With PBEsol + dilute-defect thermodynamics, we obtain for W_{i} in hexagonal intermetallic Al5W (P6_322) (remark: not checked against measurements; a host atom left its site as it relaxed; may depend on the cell's size) a low-T effective defect formation energy, E_f^eff, for the on-stoichiometry crystal of 5.83 eV.
With r²SCAN + Landauer transport, we obtain for the (32-51) twin boundary in WC-type WC (remark: this method missed its lab check on pure metals' clean boundaries; a lower structure may exist) a specific resistance of 11.3 fΩ m², a 1 − T̄ (T̄ = mean electron transmission probability) of 75.3 % and a ballistic Landauer conductance per unit area of 0.06691 ×10¹⁵ S/m².